Computed values

Within r²SCAN on HSE06 geometries, Ni on Al's site in wurtzite AlN (space group P63mc) (charge -1, spin 1, about Cs symmetry, nucleus: Al with 4 N at 1.83 to 1.91 Å, 3.13 Å from the atom with the most spin, mean of 2 alike) is found to have a ²⁷Al nuclear quadrupole coupling constant (NQCC) of -4.85 MHz and a spin-up minus spin-down electron count in the atom's Voronoi cell of -0.001 electrons.
Within PBEsol on HSE06 geometries, a defect pair of Al-site Ca and Al-site Y in corundum (Al2O3) (charge 0, spin 1/2, about C1 symmetry, nucleus: Al with 6 O at 1.85 to 1.98 Å, 1.87 Å from the atom with the most spin) is found to have a ²⁷Al nuclear quadrupole coupling constant (NQCC) of -2.49 MHz and a spin-up minus spin-down electron count in the atom's Voronoi cell of -0.004 electrons.